Simulation summary

r2SCAN+rVV10 run on Cu2CdSnSe2S2 [C2] finished: volume = 22 Å³/atom
MPB, on r2SCAN with the gap of HSE06 run on Ba2BiTaO6 [C2/m] finished: least pitch of two waveguides at 633 nm = 880 nm
r²SCAN run on Y2FeC2 [Pnma] finished: shear modulus = 68 GPa, Young's modulus = 169 GPa
r2SCAN's bands fitted to HSE06's (with spin-orbit coupling) run on BiCdO3 [R3] finished: band gap of the bands used, in HSE06 with spin-orbit coupling = 1.76 eV
AMSET (on r2SCAN's bands) run on Dy9Al5S21 [R3], wavelength: 270, thickness: 2000, diameter: 80, bias: 5, gap: HSE06, bands: semilocal finished: mobility of electrons in the photodiode = 8.0 cm²/(V s), mobility of holes in the photodiode = 14.1 cm²/(V s)
r²SCAN run on Hf3NbC4 [Pm-3m] finished: spin polarisation of the current, negative for the minority spin = 0.00 %, lowest plasma frequency of any direction = 5.14 eV, highest plasma frequency of any direction = 5.14 eV, resistivity times mean free path = 15.0 10⁻¹⁶ Ω m², resistivity times mean free path, along the best axis = 15.0 10⁻¹⁶ Ω m², resistivity times mean free path, along the worst axis = 15.0 10⁻¹⁶ Ω m²
r²SCAN run on OsSb4 [C2/m] finished: net magnetic moment = 0.0 μB/atom
r²SCAN run on Ca2YbO3 [P-3m1] (remark: without scattering by electrons) finished: lattice thermal conductivity along a at 300 K by the Boltzmann equation in r2SCAN = 11.87 W/(m K), lattice thermal conductivity along b at 300 K by the Boltzmann equation in r2SCAN = 11.87 W/(m K), lattice thermal conductivity along c at 300 K by the Boltzmann equation in r2SCAN = 5.06 W/(m K), mean lattice thermal conductivity with one isotope of each element at 300 K by the Boltzmann equation in r2SCAN = 9.86 W/(m K), lattice thermal conductivity in its best direction at 300 K by the Boltzmann equation in r2SCAN = 11.87 W/(m K)
r2SCAN+rVV10 run on BiTe2 [C2/m] finished: theoretical least direct gap = 0.31 eV, theoretical band gap with spin-orbit coupling = 0.00 eV
r²SCAN run on Ba3Ag4Au4 [Immm], (107) surface finished: surface energy = 0.6 J/m2
r2SCAN+rVV10 run on Ag2HgGeSe4 [I-4] finished: theoretical band gap = 0.2 eV
r2SCAN+U run on PbCrO(BO3) [Pnma] finished: bulk modulus = 87 GPa
HSE06 run on PbBiVO5 [P-1] finished: net magnetic moment = 0.0 μB/atom
AMSET without the carriers' screening of phonons (r2SCAN's bands fitted to HSE06's, with spin-orbit coupling) run on WFeSi [F-43m] finished: mobility of electrons at 600 K by AMSET = 468 cm²/(V s), peak power factor with electrons at 600 K by AMSET = 52.3 μW/(cm K²), Seebeck coefficient with 10¹⁹ electrons per cm³ at 600 K by AMSET = -254 μV/K, peak figure of merit with electrons at 600 K for an assumed lattice = 1.37, mobility of electrons at 600 K by AMSET along the second-best axis = 468 cm²/(V s), rate at which polar phonons scatter electrons in the pure crystal at 600 K = 18.6 per ps
isotropic Eliashberg theory in r2SCAN run on ThNiAl [P-62m] finished: superconducting temperature by isotropic Eliashberg theory in r2SCAN = 0.0 K
r²SCAN run on NaBa2O [Cmme] finished: least plasma energy over polarisations = 2.10 eV, ratio of the second-greatest to the greatest of the three principal plasma energies = 0.89, share of sunlight that a flat surface absorbs = 45 %, transmittance of daylight through a film 10 nm thick = 81 %, plasmonic quality −ε1/ε2 at 633 nm = 1.40, reflectance at 633 nm = 60 %
r²SCAN run on CaCr4C4 [I4/m], (100) surface plane finished: work function = 2.6 eV
r2SCAN+rVV10 run on AlSiCN [P3m1] finished: lattice thermal conductivity in its best direction at 300 K by the Boltzmann equation in r2SCAN = 345.18 W/(m K)
r²SCAN run on Ir2ZrSi [Pnma] finished: phonon-limited resistivity at 300 K along the best direction in r2SCAN = 68.36 μΩ cm, ratio of the highest to the lowest resistivity by direction in r2SCAN = 1.39, phonon-limited resistivity at 77 K by Ziman's formula in r2SCAN = 13.92 μΩ cm, rise of the phonon-limited resistivity with temperature at 300 K in r2SCAN = 0.357 % per K, Drude lifetime of the electrons at 300 K in r2SCAN = 8.1 fs, plasma energy in r2SCAN = 2.80 eV
r²SCAN run on Y5In3 [P63/mcm] finished: density = 5.57 g/cm³, energy above competing phases = 19 meV/atom, cohesive energy = 4.02 eV/atom, states at Fermi level = 1.17 per eV per atom
r2SCAN+rVV10 run on ottemannite tin sesquisulfide, (101) surface plane finished: surface energy = 0.3 J/m2
r2SCAN, with independent particles run on Sr3Ni4In4 [I-43m] finished: film's extinction coefficient k at 365 nm = 2.13, film's refractive index n at 365 nm = 1.95
r²SCAN run on AgCuTiTe3 [C2/m] finished: lattice thermal conductivity in its best direction at 300 K by the Boltzmann equation in r2SCAN = 1.95 W/(m K)
r2SCAN+rVV10 run on NaBaTeF [P4/nmm] finished: density = 4.71 g/cm³, energy above competing phases = 14 meV/atom, cohesive energy = 4.22 eV/atom